First-principles data

Calculations on the sodium lithium aluminum antimonide NaLiAlSb (F-43m, #216) with HSE06 yield a crystallographic density D_x of 3.37 g/cm³ and a decomposition energy (negative if stable) of 359 meV/atom.

Calculations on NaB2CN (Pbcm, #57) with G0W0@r2SCAN yield a calculated E_g,dir − E_g (G0W0, no excitonic effects) of 0.60 eV.

With r2SCAN, we obtain for the titanium copper phosphide Ti5CuP2 (C2, #5) a formation energy per atom of -0.75 eV per atom.

With PBE, we obtain for ScNiSi2 (Cmcm) a formation energy per atom of -0.75 eV per atom.

With HSE06, we obtain for Ba2MgCl6 (P21/c) a calculated electronic band gap of 6.99 eV.

Calculations on MnGeO3 (Fddd, #70) with r2SCAN+U yield a calculated E_g^dir of 2.07 eV.

Calculations on the manganese selenide MnSe (P-43m, #215) (transition: Curie) with PBE+U linear response yield a Weiss constant θ from linear-response J_ij of -1108 K, a magnon bandwidth from linear-response theory of 192 meV and a spin stiffness D from linear-response theory of 123 meV Å². Experimentally, MnSe (α, Fm-3m) has a Curie-Weiss temperature of -361 K (magnetic susceptibility).

With r2SCAN+rVV10, we obtain for the titanium manganese ruthenium antimonide TiMnRu4Sb2 (P4/mmm, #123) a formation energy per atom of -0.42 eV per atom.